First-principles data

When the S_i defect in DyPS4 [I41/acd] is calculated with DD-RSH-CAM (remark: 4f levels left out), the transition level above valence band (+2/0) is 1.17 eV, the transition level below conduction band (+2/0) is 2.53 eV, the transition level above valence band (0/-2) is 2.84 eV and the transition level below conduction band (0/-2) is 0.86 eV.
When the (311) half-Heusler SnCoTa surface (terminated by half a layer of Sn over Ta, from the bulk band edges) is calculated with HSE06, the ionization energy is 5.20 eV.
When the (100) surface of Nb4CoSi [P4/mcc] (ending in Si over Nb and, on the other side, ending in Nb over Nb and Co) is calculated with r²SCAN, the mean surface energy is 2.82 J/m² and the mean tensile surface stress averaged over directions is 2.9 N/m.
We ran r2SCAN+rVV10 on the (010) InCuTeS surface [Cc] (terminated by Cu over S) and found that its surface energy is 0.54 J/m2.